Computed values

We ran PBEsol ΔSCF on r2SCAN geometries on an O vacancy defect in tetragonal TiSrO3 (charge +2, on the O site with 2 Ti at 1.96 Å and 4 Sr at 2.76 Å, atom: O with 2 Ti at 1.93 to 2.00 Å and 4 Sr at 2.67 to 2.98 Å, 2.6 Å from the defect) (remark: such values missed their lab check) and found that its oxygen 1s core-electron binding energy minus its value at the same site in the defect-free lattice is 0.10 eV and its O 1s binding energy minus its site-averaged value in the defect-free lattice is 0.09 eV.
We ran transition-state theory on r2SCAN+rVV10 on the reaction N-H* + HfCp(NMe2)3 → N-Hf(C5H5)(NMe2)2* + HNMe2 (HfCp(NMe2)3 = (cyclopentadienyl)tris(dimethylamido)hafnium) at a full inhibitor layer of 1,2,4-triazole (bound by triazole + NH2* → C2H2N3* + NH3; 3.4 per nm²), less one molecule per cell, on amorphous Si3N4 with 4.3 NH2 and 4.3 NH per nm² (1.16 nm² cell, gas at 10 Pa) (remark: not checked against measurements; a lower path may exist; an unconfirmed saddle; its edge-sharing tetrahedra may be unusually reactive; one patch of a glass that a learned potential made; the slab has a lower form; with estimated vibrations) and found that its base-10 logarithm of the per-site net rate in s⁻¹ at 150 °C, assuming no competing reactions is -10.5, its base-10 logarithm of the per-site net rate in s⁻¹ at 250 °C, assuming no competing reactions is -9.6 and its base-10 logarithm of the per-site net rate in s⁻¹ at 350 °C, assuming no competing reactions is -8.9.
When interstitial N in bixbyite In2O3 in Ia-3 (charge +1, spin 1, about C1 symmetry, nucleus: In with 6 O at 2.07 to 2.25 Å, 2.94 Å from the atom with the most spin) is calculated with HSE06, the ¹¹⁵In nuclear quadrupole coupling constant is 254 MHz, the asymmetry parameter of the electric-field-gradient (EFG) tensor is 0.37, the site spin magnetisation (Voronoi-cell integration) is 0.011 electrons, the s-orbital spin population in the atom's PAW sphere is 0.002 electrons, the net p-electron spin within the atom's projector augmented-wave sphere is 0.006 electrons and the atomic d spin population ρd (PAW sphere) is 0.007 electrons.
When interstitial N at the coincidence interface of tetragonal MoSi2(110) with bcc Ta(110) (lowest-energy interstitial site, 1 solute atom per 1.06 nm², 3:7 surface-cell match, 24.7° rotation, Ta strains of 1.4% and -3.1%) is calculated with r2SCAN (remark: not checked against measurements; an idealized interface, with no sites tried inside the Ta), the E_segr vs interstitial solute in bulk MoSi2 (<0 = bound) is -5.39 eV.
We ran ωB97X-D3(BJ) on gaseous GeF3⁻ (singlet, anion of: trifluorogermyl radical) and found that its zero point energy (ZPE) is 0.147 eV.
When the decomposition CH3CH2CH* → CH3CH2C* + H* over Si-terminated PtSi(011), indexed with b < a < c is calculated with rev-vdW-DF2 (remark: this method missed its lab check), the forward barrier Ea,fwd, referenced to the adsorbed reactant is 1.56 eV.
When an O atom (in a molecule with no bond to the surface; bonded to C and Si; accepting an H bond from O) of intact adsorbed SiMe3(OEt) on a-SiO2 functionalized with OH at 4.1 groups/nm² (adsorption density 0.69 nm⁻²) is calculated with PBEsol ΔSCF on r2SCAN+rVV10 geometries (remark: its lab check passed, but had no case like this; one small patch, and a learned potential made the glass; the surface is metastable, as it has a lower form), the binding energy Eb of the oxygen 1s level with respect to the vacuum level of the surface without adsorbates (calibrated to one measured line) is 537.63 eV and the XPS chemical shift of O 1s from the substrate component is -0.53 eV.
When Rh_2 on clean RuO2(110) (non-reacted adsorption configuration) is calculated with PBEsol (remark: the same calculation in r2SCAN+rVV10 missed its lab check; the slab's magnetism may be an artefact), the energy of the heaped or upright form less the flat-lying form is 2.41 eV.
When the gas-phase dissociative ionization e⁻ + IrF2Cl2 → IrFCl2⁺ + F + 2 e⁻ is calculated with PBE0-D3(BJ)//ωB97X-D3(BJ) (remark: not checked against measurements; a ground state's spin is unsure), the thermodynamic energy threshold E_thr at 0 K is 13.13 eV.
When the reaction Rh(CH2CHCH2)3(g) + 18 H2O(g) → Rh(s) + 9 CO2(g) + 51/2 H2(g) is calculated with CCSD(T) with measured sublimation enthalpies, the ΔH_298K for the reaction is 6.43 eV.
When the reaction AlF2I(a) → AlFI(a) + F(a) on Al-terminated γ-TiAl(110) is calculated with harmonic transition-state theory on optB88-vdW//rev-vdW-DF2 (remark: the same calculation in rev-vdW-DF2 missed its lab check on barriers), the log10(k1/s⁻¹), forward step, T = 200 °C is 6.2, the log10(k1/s⁻¹), forward step, T = 300 °C is 7.4, the log10(k1/s⁻¹), forward step, T = 400 °C is 8.3, the log10 kb (s⁻¹ per site, unit coverages) at 300 °C is 10.8 and the log₁₀ of the surface reaction probability per collision from the gas phase at 300 °C is 0.0.
We ran PBEsol on β-Ta2H in No. 21 (r2SCAN-optimized geometry with lattice parameters a < b < c) and found that its mean Fermi velocity vF is 6.33 ×10⁵ m/s.